rev-vdW-DF2 predicts that CH₃* on O-precovered Ru(0001), 13.8 O nm⁻² (1.02 nm² cell) has a shortest C-Ru distance (adsorbate C, surface Ru) of 2.20 Å and a longest C–H bond in the adsorbed species of 1.10 Å.